[MACE-MPA-0 (machine-learned potential)] Sr2AlNbO6 (space group Fm-3m), +1% biaxial strain in the (110) plane: atomic volume = 12.4 Å³/atom